DFT results

CdTlIn3As4Se in R3m / PBE / energy of mixing from CdIn4As4Se and CdTl4As4Se in the R3m structure: 2.067 meV/atom